Formula	Symmetry	System	Method	Remark	Result
Rh(CH2CHCH2)3* fragmentation step giving Rh(CH2CHCH2)2* + CH2CHCH2* on an Rh(111) slab	-	-	harmonic transition-state theory on RPBE//rev-vdW-DF2	it probably has a faster way to split; the saddle is mainly another motion than the bond's breaking	base-10 logarithm of the per-site reverse rate constant in s⁻¹ at 300 °C and unit coverages -7.3; log10 of the reactive uptake coefficient per gas-surface collision at T = 300 °C -11.6
methylated amorphous SiO2 with 2.8 Si-CH3/nm² and 1.4 OH/nm² (model of SiOCH)	-	reaction O-H* + Mo(PhEt)2 → O-Mo(PhEt)(PhEt·H)* (Mo(PhEt)2 = bis(ethylbenzene)molybdenum), 1.45 nm² cell	ωB97M-V//r²SCAN+rVV10	not checked against measurements; one patch of a glass that a learned potential made; the slab may have a lower form	reaction energy to the adsorbed products, relative to the separated reactants -0.58 eV
(10-10) slab in vacuum with 2 cation layers cleaved from bulk wurtzite GaN (space group P6_3mc)	-	bare	r²SCAN on r²SCAN+rVV10 geometries	not checked against measurements; the film left that phase as it relaxed, and what it became depends on the search	surface excess energy per unit area relative to the parent crystal, averaged over both sides 1.652 J/m^2; ΔE vs. bulk WZ (P63mc) 851.8 meV per cation; magnitude of the vacuum potential step across the slab 0.00 eV
uncovered (0001) face of cobalt	-	Cl atom (bonded to 3 Co of the surface) of reacted AlMe2Cl (split into CH3Al (on Co), CH3 (on Co) and Cl (on Co)), coverage 1.19 per nm²	PBEsol ΔSCF on r²SCAN+rVV10 geometries	not checked against measurements; other products may be lower	core-level Cl 2p3/2 binding-energy shift (relative to Cl bonded to Al in gaseous AlMe2Cl, after adding the adsorbate-free surface's work function) -1.50 eV
individual Ga atom on a free-standing 1H-WS2 membrane with a defect cut from its upper face by removing one W and three S atoms bonded to it	-	-	RPBE on r²SCAN+rVV10 geometries	not checked against measurements; a trap on the path costs more to leave; from below, a trap on the path costs more to leave; leaving the opening costs more	energy barrier for penetration through the sheet from above, measured from the landing site 0.64 eV; permeation barrier through the sheet from the lower side, relative to the adsorption site where the atom lands 0.60 eV
the reaction NH3* + O* → NH2* + OH* on W(110)	-	-	rev-vdW-DF2	-	length of the breaking N-H bond in the transition state 1.93 Å; H···O distance in the TS geometry (bond making) 1.01 Å; absolute value of the transition-state imaginary frequency, frozen slab 221 1/cm; net Bader charge of the adsorbate at the transition state -1.11 e; zero-point vibrational energy correction to the forward reaction barrier -0.10 eV
elementary step Nb(CH3)3Cl2* + SiCl3* → Nb(CH3)3Cl* + SiCl4* on Si-terminated NbSi2(10-12)	-	-	harmonic transition-state theory on optB88-vdW//rev-vdW-DF2	the same calculation in rev-vdW-DF2 missed its lab check on barriers; the surface itself rearranges; only an estimate, as no saddle converged	log₁₀(k1/s⁻¹), forward step, per site with θ = 1 for each adsorbed reactant, T = 200 °C -1.4; log₁₀(k1/s⁻¹), forward step, per site with θ = 1 for each adsorbed reactant, T = 300 °C 1.2; log₁₀(k1/s⁻¹), forward step, per site with θ = 1 for each adsorbed reactant, T = 400 °C 3.1; base-10 logarithm of the per-site reverse rate constant in s⁻¹ at 300 °C and unit coverages 4.9
amorphous HfO2 surface with an F coverage of 6.7 nm⁻²	-	top Hf atom (originally bonded to 5 F and 1 O) carrying 1 H (the surface has 1 F fewer), 1.19 nm² cell	r²SCAN+rVV10	one patch of a glass that a learned potential made; the surface is metastable, as it has a lower form	Bader charge on Hf 2.73 e; outward displacement Δz of the hafnium atom -0.07 Å; shortest surface bond of the Hf atom 1.97 Å; number of bonds anchoring the hafnium atom to the surface that remain 4
the reaction CHCHO* → C2H2* + O* on Mo(110)	-	-	rev-vdW-DF2	this method missed its lab check	forward barrier Ea,fwd, referenced to the adsorbed reactant 0.04 eV
polar orthorhombic (Pca21) Hf0.75Zr0.25O2 with La on 12.5% of the cation sites and compensating vacancies on 3.12% of the O sites	-	stress-free, one quasi-random Hf21Zr7La4O62 cell	HSE06	not checked against measurements; the polar phase is strongly distorted	calculated band-gap energy (counting any defect levels) 5.44 eV
interstitial H in amorphous In-Ga-Zn oxide (In:Ga:Zn = 1:3:6)	-	charge +1, as a hydroxyl whose O is bonded to Ga at 1.86 Å, Zn at 1.92 Å, with the next O 1.65 Å from H	r2SCAN	a learned potential made the glass; this method's wavenumbers just missed their lab check	harmonic O–H stretch wavenumber 2924 1/cm; oxygen–hydrogen bond length 1.005 Å; net Bader charge of H 0.63 e
In-Ga-Zn oxide (amorphous, 10:1:1 metal atomic ratio)	-	In atom (bonded to 6 O at 2.08 to 2.46 Å), defect-free, quenched sample 1	r²SCAN with semicore states	such values missed their lab check, which had only other elements; a learned potential made the glass; the sign means little, as η is near 1	¹¹⁵In quadrupole coupling C_Q (eQV_zz/h) -207 MHz
Sc2Ni2Sn	#127	r2SCAN structure	HSE06 + Boltzmann transport with a constant mean free path	the same calculation in r2SCAN missed its lab check; the mean Hall coefficient's sign depends on the scattering that is assumed; so anisotropic that a polycrystal's value can lie far from the mean	single-band carrier concentration at 295 K from the absolute value of the mean RH 1.58 ×10²² cm⁻³; ratio of Hall mobility to mean free path (in nm) at 295 K 2.87 cm²/Vs
amorphous InGa3Zn2O8 with an amorphous Al2O3 overlayer	-	O atom (bonded to 1 H at 0.98 Å, 1 Ga at 1.99 Å, 1 Zn at 2.17 Å and 1 In at 2.44 Å; bonded to the added H; 4.0 Å into the amorphous InGa3Zn2O8 from the interface) at Hf on Ga's site with added H (charge +2; 2.5 Å into the amorphous InGa3Zn2O8 from the interface) in a stack	PBEsol ΔSCF on HSE06 geometries	atoms' shifts narrowly missed their lab check; one small model of the interface; includes a wider rearrangement of the stack	core-level shift (CLS) of O 1s from its mean binding energy inside the pristine (defect-free) amorphous InGa3Zn2O8 1.60 eV; O 1s binding energy shift due to initial-state effects, relative to the line averaged over the interior of the amorphous InGa3Zn2O8 before the defect is introduced 1.17 eV; final-state shift ΔEFS(O 1s) vs. the mean line inside a-InGa3Zn2O8 without the defect 0.43 eV
sinoite (Si2N2O)	-	Mn at the Si position, in its lowest form at each charge	HSE06	the supercell may bias an open shell's anisotropy; not checked against measurements	lowest eigenvalue of the elastic dipole tensor in charge state -2, with the Fermi level at the VBM (positive for lattice expansion) 9.9 eV; P2 (principal elastic dipole components ordered P1 ≤ P2 ≤ P3, positive = expansive), q = -2, EF = E_VBM 15.3 eV; highest principal component of the elastic dipole tensor, P_max (charge state -2, Fermi level at the valence band maximum, positive for expansion of the host) 20.9 eV
an isolated pair of neutral Zn and Sr atoms	-	lowest electronic state found, the interaction energy over the bare nuclei's repulsion	scalar-relativistic r²SCAN	not checked against measurements	screening function Φ(R = 0.6 Å) 0.0377; screening function Φ(R = 0.7 Å) 0.0242; screening function Φ(R = 0.8 Å) 0.0159; screening function Φ(R = 0.9 Å) 0.0109; screening function Φ(R = 1 Å) 0.00774; screening function Φ(R = 1.1 Å) 0.00559
Cl-adsorbed IrAl(110) surface in the CsCl structure, 1 Cl atom per cell	-	101 Å² surface cell	PBEsol + Boltzmann transport	the same calculation in r2SCAN missed its lab check on pure metals; a wider cell would probably scatter more	1 − p, with p the Fuchs specularity parameter (0 for specular reflection) 0.315; thickness-normalized surface resistivity contribution, Δρ·t per surface, thick film, current-direction average 12.85 μΩ cm nm; thickness-normalized surface resistivity contribution, Δρ·t per surface, thick film, [001] current direction 5.36 μΩ cm nm; thickness-normalized surface resistivity contribution, Δρ·t per surface, thick film, [1-10] current direction 20.13 μΩ cm nm; diffuse scattering cross-section per defect, σ_diff 8.4 Å²; excess ρ·t over the clean surface for a normalized defect density of 1 nm⁻² 3.42 μΩ cm nm
CF3C(O)O* → CF3CO* + O* on Ir(111)	-	-	RPBE//rev-vdW-DF2	-	forward barrier Ea,fwd, referenced to the adsorbed reactant 1.59 eV
isolated system of one neutral copper atom and one neutral krypton atom	-	lowest electronic state found, positive if the Kr end is positive	scalar-relativistic r²SCAN	-	dipole moment function μ(R) at R = 2 Å 3.04 D; dipole moment function μ(R) at R = 2.2 Å 2.77 D; dipole moment function μ(R) at R = 2.4 Å 2.37 D; dipole moment function μ(R) at R = 2.6 Å 1.93 D
C2H4* → CH2CH* + H* on Ru(0001) precovered with 9.8 CH/nm²	-	1.02 nm² cell	rev-vdW-DF2	this method missed its lab check on clean surfaces' barriers; any barrier to entering the layer is left out	Ea,app (from the gas-phase reactant) -0.57 eV
AlHI2 on the Al/Ni-terminated (110) surface of NiAl	-	-	detailed balance with unit sticking on RPBE//rev-vdW-DF2	the same calculation in rev-vdW-DF2 missed its lab check on binding energies	log10 of the rate constant for desorption in s⁻¹ at 200 °C 4.6; log10 of the rate constant for desorption in s⁻¹ at 300 °C 6.8; log10 of the rate constant for desorption in s⁻¹ at 400 °C 8.3
free-standing (100) slab of monoclinic (P21/c) ZrO2 with 6 cation layers	-	with 2 × (O added as a peroxide) on each face per 28 Å² cell	one-shot HSE06 on r²SCAN+rVV10 orbitals and geometries	not checked against measurements	γ_surf (mean of both faces, relative to the crystal and free O2 at 0 K) 2.11 J/m^2; E − E_ref (ref.: bulk monoclinic P21/c with isolated O2 at 0 K) 607.3 meV per cation; adsorption energy per O atom as peroxide, relative to the bare film and O2 (negative if favorable) 0.416 eV; ionisation potential shift relative to the clean slab (measured from the bulk valence band maximum, averaged over the two faces) 1.35 eV
cubic BAs	#216	F at the As position, charge -1, 1 unpaired electron, F relaxed off the site	r2SCAN	-	off-centre shift of fluorine relative to the lattice site 0.75 Å
Pd2Tl	Pnma	r2SCAN structure, axes b < a < c	PBEsol + Boltzmann transport with a constant mean free path	the same calculation in r2SCAN missed its lab check; so anisotropic that a polycrystal's value can lie far from the mean	single-band carrier concentration at 295 K from the absolute value of the mean RH 9.95 ×10²² cm⁻³; ratio of Hall mobility to mean free path (in nm) at 295 K 0.434 cm²/Vs